First-principles data

S5Sm2Zr [#62] by r2SCAN -> average QTAIM charge of Sm 1.95 e, average QTAIM charge of Zr 2.19 e, average QTAIM charge of S -1.22 e
CdH5K2Rb [#140] by r2SCAN -> band gap Eg neglecting spin-orbit coupling (r2SCAN) 3.72 eV
C11H11N3O3 [#4] by r²SCAN+rVV10 -> mass per unit volume 1.54 g/cm^3
Al16Pd7Ti6 [#225] by r2SCAN -> perceptual lightness L* 79, CIE a* 0.00, CIE b* 6, metric chroma C*ab 6